DFT results

Formula	Space group	Theory	Result
Ba2AgIn3	Cm	DFT (r2SCAN)	electrons per atom (filled shells, Ba 5p) 6.0; band centre from the Fermi level (filled shells, Ba 5p) -14.01 eV; electrons per atom (filled shells, Ag 4d) 9.8; band centre from the Fermi level (filled shells, Ag 4d) -4.65 eV; electrons per atom (filled shells, In 5s) 1.4; band centre from the Fermi level (filled shells, In 5s) -5.36 eV
AlZnNiSc	F-43m, no. 216	DFT (r2SCAN)	electrons per atom (filled shells, Al 3p) 3.0; band centre from the Fermi level (filled shells, Al 3p) -3.12 eV
AlGa2Pd6	P4_2/mnm, no. 136	DFT (r2SCAN)	electrons per atom (filled shells, Pd 4d) 9.3; band centre from the Fermi level (filled shells, Pd 4d) -3.28 eV; electrons per atom (filled shells, Ga 4s) 1.1; band centre from the Fermi level (filled shells, Ga 4s) -7.40 eV; electrons per atom (filled shells, Ga 4p) 2.1; band centre from the Fermi level (filled shells, Ga 4p) -3.93 eV
Tl3RbCs2Cl6	C2/m, no. 12	r2SCAN+rVV10	electrons per atom (filled shells, Cs 5p) 6.0; band centre from the valence band top (filled shells, Cs 5p) -6.74 eV; electrons per atom (filled shells, Rb 4p) 6.0; band centre from the valence band top (filled shells, Rb 4p) -9.23 eV; electrons per atom (filled shells, Tl 6s) 1.9; band centre from the valence band top (filled shells, Tl 6s) -2.99 eV
CuTl2S6	C2/c, no. 15	r2SCAN+rVV10	electrons per atom (filled shells, Tl 6s) 1.9; band centre from the Fermi level (filled shells, Tl 6s) -4.75 eV; electrons per atom (filled shells, Tl 6p) 0.9; electrons per atom (filled shells, Cu 3d) 9.6; band centre from the Fermi level (filled shells, Cu 3d) -2.76 eV; electrons per atom (filled shells, S 3p) 4.3
C12H17NO6	P21	r2SCAN+rVV10	electrons per atom (filled shells, C 2p) 2.7; band centre from the valence band top (filled shells, C 2p) -4.46 eV; electrons per atom (filled shells, H 1s) 0.6; band centre from the valence band top (filled shells, H 1s) -5.45 eV; electrons per atom (filled shells, O 2p) 4.7; band centre from the valence band top (filled shells, O 2p) -3.35 eV
AuIrNi	P4/nmm, no. 129	DFT (r2SCAN)	electrons per atom (filled shells, Ni 3d) 8.8; band centre from the Fermi level (filled shells, Ni 3d) -1.84 eV; electrons per atom (filled shells, Ir 5d) 7.9; band centre from the Fermi level (filled shells, Ir 5d) -3.71 eV; electrons per atom (filled shells, Au 5d) 9.7; band centre from the Fermi level (filled shells, Au 5d) -4.55 eV
CoMo12Si3	Pmmm, no. 47	DFT (r2SCAN)	electrons per atom (filled shells, Mo 4d) 5.3; band centre from the Fermi level (filled shells, Mo 4d) -3.00 eV; electrons per atom (filled shells, Co 3d) 7.6; band centre from the Fermi level (filled shells, Co 3d) -2.55 eV; electrons per atom (filled shells, Si 3p) 2.8; band centre from the Fermi level (filled shells, Si 3p) -4.35 eV
Ge3Te2Se	Pmmn, no. 59	r2SCAN+rVV10	electrons per atom (filled shells, Ge 4s) 1.9; band centre from the valence band top (filled shells, Ge 4s) -7.62 eV; electrons per atom (filled shells, Ge 4p) 2.1; electrons per atom (filled shells, Te 5s) 1.8; band centre from the valence band top (filled shells, Te 5s) -11.67 eV; electrons per atom (filled shells, Te 5p) 4.1
Sr3Pd4Al4	Immm	DFT (r2SCAN)	electrons per atom (filled shells, Pd 4d) 9.5; band centre from the Fermi level (filled shells, Pd 4d) -3.11 eV; electrons per atom (filled shells, Al 3p) 2.3; band centre from the Fermi level (filled shells, Al 3p) -2.45 eV
SrBa3S	Pm-3m, no. 221	r2SCAN+rVV10	electrons per atom (filled shells, Ba 5p) 6.0; band centre from the Fermi level (filled shells, Ba 5p) -14.67 eV; electrons per atom (filled shells, S 3p) 5.5; band centre from the Fermi level (filled shells, S 3p) -3.84 eV
Pt6Fe5W	Cmmm, no. 65	DFT (r2SCAN)	electrons per atom (filled shells, W 5d) 4.9; band centre from the Fermi level (filled shells, W 5d) -3.71 eV; electrons per atom (filled shells, Fe 3d) 6.6; band centre from the Fermi level (filled shells, Fe 3d) -3.28 eV; electrons per atom (filled shells, Pt 5d) 9.0; band centre from the Fermi level (filled shells, Pt 5d) -4.13 eV
K2NaPbF8	P2/m	DFT (r2SCAN)	electrons per atom (filled shells, K 3p) 6.0; band centre from the valence band top (filled shells, K 3p) -9.03 eV; electrons per atom (filled shells, Pb 6s) 0.8; band centre from the valence band top (filled shells, Pb 6s) -5.64 eV; electrons per atom (filled shells, Pb 6p) 0.7; band centre from the valence band top (filled shells, Pb 6p) -2.52 eV
Pd2SmAs2	I4/mmm, no. 139	DFT (r2SCAN)	electrons per atom (filled shells, As 4p) 3.6; band centre from the Fermi level (filled shells, As 4p) -4.55 eV
GaVS2	P-6m2	DFT (r2SCAN)	electrons per atom (filled shells, Ga 4s) 1.3; band centre from the Fermi level (filled shells, Ga 4s) -5.39 eV; electrons per atom (filled shells, Ga 4p) 1.6; electrons per atom (filled shells, V 3d) 4.0; band centre from the Fermi level (filled shells, V 3d) -2.50 eV; electrons per atom (filled shells, S 3p) 4.4
TaHf5C4	C2/m, no. 12	DFT (r2SCAN)	electrons per atom (filled shells, Hf 5d) 2.9; band centre from the Fermi level (filled shells, Hf 5d) -2.95 eV; electrons per atom (filled shells, Ta 5d) 3.6; electrons per atom (filled shells, C 2p) 3.3; band centre from the Fermi level (filled shells, C 2p) -3.81 eV
NpSr2Rb2S6	C2/m, no. 12	r2SCAN+rVV10	electrons per atom (filled shells, Rb 4p) 6.0; band centre from the valence band top (filled shells, Rb 4p) -10.07 eV; electrons per atom (filled shells, Np 6d) 2.8; electrons per atom (filled shells, Np 5f) 3.9; band centre from the valence band top (filled shells, Np 5f) -0.93 eV; electrons per atom (filled shells, S 3p) 4.9
PaBaNaO4	Imma, no. 74	DFT (r2SCAN)	electrons per atom (filled shells, O 2p) 4.9; band centre from the valence band top (filled shells, O 2p) -1.56 eV
Fe2La2Si2C	C2/m, no. 12	DFT (r2SCAN)	electrons per atom (filled shells, La 5d) 2.2; electrons per atom (filled shells, La 4f) 0.2; band centre from the Fermi level (filled shells, La 4f) -1.99 eV; electrons per atom (filled shells, Fe 3d) 6.8; band centre from the Fermi level (filled shells, Fe 3d) -2.46 eV; electrons per atom (filled shells, Si 3p) 3.0
ZnZrSc2N	P4/mmm, no. 123	DFT (r2SCAN)	electrons per atom (filled shells, N 2p) 4.2; band centre from the Fermi level (filled shells, N 2p) -4.69 eV
CeLi2PN	I4/mcm, no. 140	DFT (r2SCAN)	electrons per atom (filled shells, Ce 5d) 2.2; band centre from the valence band top (filled shells, Ce 5d) -2.42 eV; electrons per atom (filled shells, Ce 4f) 1.0; band centre from the valence band top (filled shells, Ce 4f) -0.79 eV; electrons per atom (filled shells, P 3p) 4.1; band centre from the valence band top (filled shells, P 3p) -1.29 eV
Ga2Au4CuLa	R-3m, no. 166	DFT (r2SCAN)	electrons per atom (filled shells, La 5d) 2.1; band centre from the Fermi level (filled shells, La 5d) -2.60 eV; electrons per atom (filled shells, La 4f) 0.2; band centre from the Fermi level (filled shells, La 4f) -2.16 eV; electrons per atom (filled shells, Cu 3d) 9.8; band centre from the Fermi level (filled shells, Cu 3d) -2.56 eV
C10H22MgN4O16P4	P-1, no. 2	r2SCAN+rVV10	electrons per atom (filled shells, P 3p) 1.4; band centre from the valence band top (filled shells, P 3p) -5.70 eV; electrons per atom (filled shells, O 2p) 5.0; band centre from the valence band top (filled shells, O 2p) -3.35 eV
SnN2I2	C2/m	r2SCAN+rVV10	electrons per atom (filled shells, Sn 5s) 2.0; band centre from the valence band top (filled shells, Sn 5s) -5.28 eV; electrons per atom (filled shells, Sn 5p) 1.4; band centre from the valence band top (filled shells, Sn 5p) -2.81 eV; electrons per atom (filled shells, N 2p) 3.0; band centre from the valence band top (filled shells, N 2p) -5.93 eV